Calculated properties

Q: What does HSE06 (partly with r²SCAN force constants) + T-matrix and Boltzmann transport give for Ta_C in 4H-SiC (4H, C(k) site, q = +3, off-center Ta (vacancy-interstitial-like), no phonon-carrier scattering, n_def = 1×10²⁰ cm⁻³, orientational average) (remark: the same calculation in r2SCAN missed its lab check on dopants that give free carriers; the defect's scattering is probably a little low; from a small supercell, whose images affect the defect strongly)?
A: The lattice thermal conductivity suppression (1 − κ_L/κ_L,0) at 300 K is 80 % and the additional thermal resistivity at 300 K is 8.3 m K/kW.